* Sr3HfMn2O9 (space group P4mm), -2.25% (001) biaxial strain, out-of-plane dimension fixed: HSE06 net magnetic moment 0.00 μB/atom